Calculated properties

## Rb₂GeTeO₆ (No. 74)
r²SCAN results
calculated energy band gap: 0.72 eV

## MnNi₅(010) slab (No. 65)
r²SCAN results
electron work function: 4.64 eV

## Ca₃Ga(BO₃)₃ (No. 148)
derived from the RPA on the volume (on r2SCAN's orbitals) results
ρ_RPA: 3.62 g/cc

## Na₂SiTeO₆ (No. 146)
the RPA on the volume (on PBEsol's orbitals) results
RPA equilibrium volume: 11.44 A^3/atom

## Ca₂Si₅N₈(110) slab (No. 9)
r²SCAN results
surface formation energy: 1.86 J/m²

## CuAlTe2 (I-42d)
r2SCAN+rVV10 results
ρ_calc: 5.31 g/cc
ΔE vs. competing phases: -32 meV/atom
cohesive energy Ec: 3.62 eV atom⁻¹
experimental value: density 5.5 g/cm³ (chalcopyrite)

## Mn₃Ga₄(201) slab (No. 12)
r²SCAN results
electron work function: 4.27 eV

## La₂O₃ (lanthanum oxide) (No. 148)
r²SCAN results
calculated energy band gap: 3.99 eV
experimental value: La2O3 (P-3m1): band gap 6.0 eV